silicon oxycarbide (amorphous, 9 at% C, 0 at% H, model formula Si42C10O64), reaction Si-C + CH3OH → Si-OCH3 + H-C of one molecule with one Si-C bond, at one 1.95 Å bond picked as typical, with the attacked Si bonded to 2 O and 2 C, and the leaving C to 4 Si at angles of 96°, 103° and 127° to the bond, with the molecule beside it, before it reacts by r²SCAN+rVV10 (remark: the glass is a bond-switching model) -> distance from the attacked Si to the leaving C 1.95 Å, distance from the attacked Si to the molecule's O 5.31 Å, distance from the molecule's O to the transferred H 0.97 Å, distance from the leaving C to the transferred H 6.15 Å
amorphous SiOCN with 11% H (modelled as Si40O40N18C10H14), reaction Si-C + HCl → Si-Cl + H-C of one molecule with one Si-C bond, at one 1.88 Å bond picked as typical, with the attacked Si bonded to 2 O, 1 N and 1 C, and the leaving C to 4 Si at angles of 105°, 111° and 122° to the bond, at the transition state by r²SCAN+rVV10 (remark: the glass is a bond-switching model; the highest of 2 saddles; a higher saddle may lie on the way) -> distance from the attacked Si to the leaving C 2.04 Å, distance from the attacked Si to the molecule's Cl 2.24 Å, distance from the molecule's Cl to the transferred H 2.35 Å, distance from the leaving C to the transferred H 1.11 Å